Calculated properties

compound & space group & case & theory & remark & enthalpy of formation [eV atom⁻¹] & experimental value \\
\hline
Rb$_{3}$RhClF$_{5}$ & Cm & - & DFT (r2SCAN) & - & -2.43 & - \\
ZrTeS$_{4}$ & C2/m & free-standing 2D crystal, 1L & PET-MAD-S 1.6+D3(BJ) (machine-learned potential) & - & -0.88 & - \\
ZrPdSb & Pnma & - & r2SCAN+SOC & doubtful: it includes the strain energy of another functional's geometry & -0.81 & - \\
SrPd$_{2}$InSi & P4/nmm & - & MS-B86bl & doubtful: it includes the strain energy of another functional's geometry & -0.70 & - \\
TaMo$_{3}$C$_{2}$N$_{2}$ & P$\bar{6}$m2 & - & TM & doubtful: it includes the strain energy of another functional's geometry & -0.52 & - \\
MgAgBi & P4/nmm & - & hybrid DFT (HSE06) & doubtful: it includes the strain energy of another functional's geometry & -0.18 & - \\
Na$_{2}$CdSTe & P3m1 & - & r2SCAN+SOC & doubtful: it includes the strain energy of another functional's geometry & -1.02 & - \\
Ti2VC3 & I4/mmm & - & BEEF-vdW & - & -0.73 & - \\
Cu$_{4}$Cd$_{2}$Si$_{2}$Te$_{3}$Se$_{5}$ & Cm & - & DFT (PBEsol) & - & -0.18 & - \\
pyrite-type iridium(IV) sulfide & - & - & DFT (PBEsol) & - & -0.44 & IrS2 (Pnma): formation enthalpy -34.6 kcal/mol (298 K) \\
CoGa$_{2}$Al$_{6}$ & P$\bar{6}$2m & - & OFR2 & doubtful: it includes the strain energy of another functional's geometry & -0.16 & - \\
CaSb & P6$_{3}$/mmc & - & MS-PBEl & - & -0.89 & - \\
CaPbGeO$_{4}$ & Fdd2 & - & hybrid DFT (HSE06) & - & -1.98 & - \\
SrRh2O6 & P-31m & - & DFT (r2SCAN) & - & -1.32 & - \\
MnFe$_{5}$CoNi$_{5}$ & P4mm & - & DFT (r2SCAN) & doubtful: it relaxed to a cell whose proportions differ from the given one's by over 8% & -0.08 & - \\
Zn6S5Se & R3 & - & DFT (PBEsol) & - & -0.78 & - \\